Computed values

Within RPBE//rev-vdW-DF2, the reaction SiHCl2* → SiCl2* + H* on Si-terminated ZrSi2(021) (axes c < a < b) (remark: not checked against measurements) is found to have a surface reaction energy ΔE, each adsorbate in its own cell of -0.37 eV.
Within rev-vdW-DF2, atomic N adsorbed on Si-terminated CoSi2(111) precovered with 5.4 SiCl per nm² (1.12 nm² cell) is found to have a shortest N–Si bond length between adsorbate and surface of 1.77 Å and a shortest N–Co bond length between adsorbate and surface of 2.04 Å.
Within r2SCAN+rVV10//rev-vdW-DF2, the (111) NiSi surface in Pnma (outer planes as cut: Si/Si/Ni/Si at depths of 0.0/0.1/0.2/0.4 Å, axes: 5.2 × 3.4 × 5.6 Å) (remark: not checked against measurements) is found to have a vacuum work function of 4.95 eV. In experiments on NiSi (Pnma), the work function is 4.82 eV.
Copper incorporated on the silicon sublattice (CuSi) in sinoite (N2OSi2) (charge -1, spin 1, about C1 symmetry, nucleus: O with 1 Si at 1.59 Å and 1 Cu at 1.82 Å, 1.82 Å from the atom with the most spin) was studied in PBEsol on HSE06 geometries, where its ¹⁷O Fermi contact term equals -20.0 MHz, its A_dip(¹⁷O) (A∥ = A_iso + 2A_dip) equals -7.27 MHz, its C_Q(¹⁷O) equals -3.25 MHz and its Voronoi spin population of the atom equals 0.160 electrons.